Task: estimate the HSE06 result for BrI2K3 (space group Imm2).
Answer: theoretical smallest direct gap 4.918 eV